r2SCAN meta-GGA predicts that zirconium pyroarsenate [P2_1/c] has a ΔEf of -2.05 eV atom⁻¹.

r2SCAN meta-GGA predicts that Al2Rb2As2O7 [P-3m1] has a mean atomic volume of 17.2 Å³ per atom.

r2SCAN meta-GGA predicts that Ca2BaKSb2F [I4mm] has a net spin moment of 0.00 Bohr magnetons per atom.

r2SCAN+rVV10 gives the (010) surface of Mo3GaB3 [Cmcm] a surface formation energy of 1.69 J/m2.

r2SCAN meta-GGA predicts that Co2Lu2I [P-6m2] has a mean atomic volume of 22.4 Å³ per atom.

r2SCAN+D4 gives niobium dioxide chloride [P4/nmm] a net spin moment of 0.00 Bohr magnetons per atom.

r2SCAN+rVV10 gives AlCuPo2 [I-42d] a net spin moment of 0.00 Bohr magnetons per atom.

r2SCAN meta-GGA gives a hydrogen interstitial defect in RhTmSi3 [I4mm] (remark: 4f moments left out) a binding energy for single-H insertion of -0.73 eV, a relaxation volume Ω_rel of an interstitial hydrogen atom of 4.9 Å^3 and a H-induced change in net cell magnetic moment (one atom added) of 0.00 Bohr magnetons.